{"compound": "AlBaLaO4", "space_group": "#107", "system": "compare: structure", "method": "PBEsol against the same structure", "ΔE (PBEsol) with respect to the trial's reported lower-lying structure [meV/atom]": 39}